ZrCa₆S₈ [Fm-3m] | PET-OMat-S (machine-learned potential) | modulus of rigidity (Hill average): 33.19 GPa | polycrystalline Young's modulus (Hill): 81.74 GPa | C11: 105.8 GPa | C12: 23.22 GPa | C44: 28.67 GPa | VRH Poisson's ratio: 0.232
ordered MgSnP₁.₅As₀.₅ [C2] | SOGGA (remark: without LO-TO splitting) | ω_max(Γ): 357 1/cm